Simulation summary

Sc5BiSe4 [Immm], +0.5% biaxial strain in the (001) plane
functional: optB88-vdW
density of states within about 0.2 eV of the Fermi level: 0.594 states/eV per atom

IrNiCuAl2 [P3m1], at 3 GPa
functional: LDA
density of states within about 0.2 eV of the Fermi level: 0.448 states/eV per atom

InGeP [P63mc, no. 186], -3% (11-20) biaxial strain
functional: WC
density of states within about 0.2 eV of the Fermi level: 0.372 states/eV per atom

HfRh4In2Si [P4/mmm, no. 123]
functional: HSE06
density of states within about 0.2 eV of the Fermi level: 0.351 states/eV per atom

Pd2Ge [P-62m, no. 189], lattice fixed to that of Ni2Ge
functional: LDA
density of states within about 0.2 eV of the Fermi level: 0.194 states/eV per atom

CoPtAl2 [P21, no. 4], uniaxial strain ∥ [100]: +1.5%
functional: mBEEF
density of states within about 0.2 eV of the Fermi level: 0.227 states/eV per atom
spin polarisation near the Fermi level: -15.15 %
largest spin moment on one atom: 1.201 μB

Mn2Fe2Ni3 [R3m], at 10 GPa
functional: PBEsol
density of states within about 0.2 eV of the Fermi level: 1.491 states/eV per atom
spin polarisation near the Fermi level: -8.21 %
largest spin moment on one atom: 1.570 μB

W4Ru2CoCu [Amm2]
functional: LDA
density of states within about 0.2 eV of the Fermi level: 0.741 states/eV per atom

TaSn2S6 [R-3, no. 148]
functional: rVV10
density of states within about 0.2 eV of the Fermi level: 0.256 states/eV per atom
shear modulus (Hill average): 20.43 GPa
Young's modulus (Hill average): 51.75 GPa
elastic constant C11: 116.0 GPa
elastic constant C12: 36.76 GPa
elastic constant C13: 14.62 GPa

V3PtB4 [Pmmm, no. 47], +3% (001) biaxial strain
functional: PBEsol
density of states within about 0.2 eV of the Fermi level: 0.751 states/eV per atom
energy relative to the unstrained cell: 20.80 meV/atom
mean in-plane stress, positive in tension: 12.27 GPa

Sc5SbBi4 [I4/m]
functional: PBEsol
density of states within about 0.2 eV of the Fermi level: 0.204 states/eV per atom

MnRu5Si4 [P4/mmm, no. 123]
functional: LDA
remark: not the ground state
density of states within about 0.2 eV of the Fermi level: 0.424 states/eV per atom
largest spin moment on one atom: 3.179 μB

Mo3CAs [Cmcm], +1.5% biaxial strain in the (001) plane
functional: rev-vdW-DF2
density of states within about 0.2 eV of the Fermi level: 0.794 states/eV per atom

Ti2Pd3NiGe3 [Amm2, no. 38], -0.75% (001) biaxial strain
functional: optB88-vdW
density of states within about 0.2 eV of the Fermi level: 0.936 states/eV per atom

HfTaS2Se2 [C2/m, no. 12]
functional: TM
density of states within about 0.2 eV of the Fermi level: 0.367 states/eV per atom

YFe2Al2 [I4/mmm, no. 139]
functional: r²SCAN+rVV10
density of states within about 0.2 eV of the Fermi level: 0.752 states/eV per atom
spin polarisation near the Fermi level: -24.66 %
largest spin moment on one atom: 2.160 μB